- NiPtGe₂ (space group P2₁/m, no. 11), (111̄)-oriented surface: r²SCAN (remark: on (11−1), O next to Ni, H to Pt) activation barrier E_a for dissociative adsorption of H₂O(g) calculated with the r2SCAN functional 0.51 eV, r2SCAN H₂O* dissociation barrier 1.04 eV, transition-state (TS) energy for H₂O splitting at the r2SCAN level 0.511 eV
- Nb₇Ru₆B₈ (space group P6/m, no. 175), (123̄1)-oriented surface: r²SCAN (remark: on (12−31), with the saddle 0.73 eV below the gas) activation barrier E_a for dissociative adsorption of H₂O(g) calculated with the r2SCAN functional 0.00 eV
- ordered Hf₀.₅Ti₀.₅C (space group R3̄m, no. 166), (101̄4)-oriented surface: r²SCAN (remark: on (10−14), with the saddle 0.46 eV below the gas) activation barrier E_a for dissociative adsorption of H₂O(g) calculated with the r2SCAN functional 0.00 eV
- O-phase Ti₂NbAl, (001)-oriented surface: r²SCAN (remark: on (001), with the saddle 0.70 eV below the gas) activation barrier E_a for dissociative adsorption of H₂O(g) calculated with the r2SCAN functional 0.00 eV
- Mn₂ZnN (space group Cmcm, no. 63), (010)-oriented surface: r²SCAN (remark: on (010), O next to Zn, H to Mn and Zn) activation barrier E_a for dissociative adsorption of H₂O(g) calculated with the r2SCAN functional 0.62 eV, r2SCAN H₂O* dissociation barrier 1.00 eV, transition-state (TS) energy for H₂O splitting at the r2SCAN level 0.621 eV, final-state energy for H₂O dissociation onto adjacent sites (r2SCAN) -0.66 eV
- Hf₂Te (space group C2/m, no. 12), (001)-oriented surface: r²SCAN (remark: on (001), with the saddle 0.32 eV below the gas) activation barrier E_a for dissociative adsorption of H₂O(g) calculated with the r2SCAN functional 0.00 eV
- Ti2Ta2C3 (space group C2/m), (001) surface: r²SCAN (remark: on (001), with the saddle 0.94 eV below the gas) activation barrier E_a for dissociative adsorption of H₂O(g) calculated with the r2SCAN functional 0.00 eV
- Ta₂Cr₂C₃ (space group R3̄m, no. 166), (0001)-oriented surface: r²SCAN (remark: on (0001), with the saddle 0.07 eV below the gas) activation barrier E_a for dissociative adsorption of H₂O(g) calculated with the r2SCAN functional 0.00 eV
- A15 Nb3Al (space group Pm-3n), (100) surface: r²SCAN (remark: on the Nb2Al side of (100), with the saddle 0.62 eV below the gas) activation barrier E_a for dissociative adsorption of H₂O(g) calculated with the r2SCAN functional 0.00 eV
- Nb₅Si₃B (space group P6₃/mcm, no. 193), (101̄0)-oriented surface: r²SCAN (remark: on (10−10), with the saddle 0.43 eV below the gas) activation barrier E_a for dissociative adsorption of H₂O(g) calculated with the r2SCAN functional 0.00 eV
- Ti₃Nb₃Sn₂ (space group R32, no. 155), (101̄1)-oriented surface: r²SCAN (remark: on (10−11), with the saddle 0.66 eV below the gas) activation barrier E_a for dissociative adsorption of H₂O(g) calculated with the r2SCAN functional 0.00 eV
- Ti₈C₃N₂ (space group R3̄m, no. 166), (011̄2)-oriented surface: r²SCAN (remark: on the Ti2C side of (01−12), with the saddle 0.90 eV below the gas) activation barrier E_a for dissociative adsorption of H₂O(g) calculated with the r2SCAN functional 0.00 eV